DFT results

r2SCAN+rVV10 predicts that the reaction N-SiH2(NEt2)* + NH2 → N-SiH2(NH2)* + NEt2 (ligand's substitution by a radical; following N-H* + SiH2(NEt2)2 → N-SiH2(NEt2)* + HNEt2; the grafted Si is bonded to one NH of the surface) on β-Si3N4(0001), surface coverage 6.0 NH2 nm⁻² and 6.0 NH nm⁻² (lateral cell area of 1.50 nm²) has a transition-state interatomic distance of the Si–N bond made in the reaction of 2.21 Å, a R(Si-N) in the transition-state geometry, bond broken of 1.79 Å and a lower bound on the TS imaginary frequency of 41 cm-1.